gaseous Zn(NEt2)2, name: bis(diethylamido)zinc | binary-encounter-Bethe (BEB) theory on Hartree-Fock orbitals with an ωB97M-V threshold (remark: not checked against measurements) | peak value of the total electron ionisation cross-section Q_ion 28.8 Å² | electron energy at the ionization cross section maximum 77 eV
gaseous RuHF2, name: difluorohydridoruthenium | binary-encounter-Bethe (BEB) theory on Hartree-Fock orbitals with an ωB97M-V threshold (remark: not checked against measurements; Hartree-Fock's electronic state may differ from DFT's) | peak value of the total electron ionisation cross-section Q_ion 6.53 Å² | electron energy at the ionization cross section maximum 106 eV
gaseous SnHEt2, name: diethylhydridotin | binary-encounter-Bethe (BEB) theory on Hartree-Fock orbitals with an ωB97M-V threshold (remark: not checked against measurements) | peak value of the total electron ionisation cross-section Q_ion 15.9 Å² | electron energy at the ionization cross section maximum 66 eV
gaseous TiF4(OH2), name: aquatetrafluorotitanium | binary-encounter-Bethe (BEB) theory on Hartree-Fock orbitals with an ωB97M-V threshold (remark: not checked against measurements; Hartree-Fock's electronic state may differ from DFT's) | peak value of the total electron ionisation cross-section Q_ion 8.45 Å² | electron energy at the ionization cross section maximum 121 eV
gaseous Sn(OH)(OiPr), name: hydroxo(isopropoxo)tin | binary-encounter-Bethe (BEB) theory on Hartree-Fock orbitals with an ωB97M-V threshold (remark: not checked against measurements) | peak value of the total electron ionisation cross-section Q_ion 14.7 Å² | electron energy at the ionization cross section maximum 78 eV
gaseous Ag(allyl), name: (allyl)silver | binary-encounter-Bethe (BEB) theory on Hartree-Fock orbitals with an ωB97M-V threshold (remark: not checked against measurements; Hartree-Fock's electronic state may differ from DFT's) | peak value of the total electron ionisation cross-section Q_ion 13.1 Å² | electron energy at the ionization cross section maximum 74 eV
gaseous SbCl5, name: antimony pentachloride | binary-encounter-Bethe (BEB) theory on Hartree-Fock orbitals with an ωB97M-V threshold (remark: not checked against measurements) | peak value of the total electron ionisation cross-section Q_ion 18.1 Å² | electron energy at the ionization cross section maximum 71 eV
gaseous HfH2Cl, name: chlorodihydridohafnium | binary-encounter-Bethe (BEB) theory on Hartree-Fock orbitals with an ωB97M-V threshold (remark: not checked against measurements; Hartree-Fock's electronic state may differ from DFT's) | peak value of the total electron ionisation cross-section Q_ion 8.77 Å² | electron energy at the ionization cross section maximum 63 eV